Calculated properties

| Crystal | Symmetry | System | Functional | Result |
|---|---|---|---|---|
| CrGaO3 | No. 148 | temperature: 600 | Boltzmann equation in r2SCAN+U | mean fractional linewidth ⟨Γ/ω⟩ at T = 600 K from the r2SCAN+U phonon Boltzmann equation 2.71 %; κC/(κP + κC) at T = 600 K (r2SCAN+U phonon BTE) 6.68 % |
| CrBa2O4 | No. 14 | - | Boltzmann equation in r2SCAN+U | mean fractional linewidth ⟨Γ/ω⟩ at T = 600 K from the r2SCAN+U phonon Boltzmann equation 17.77 % |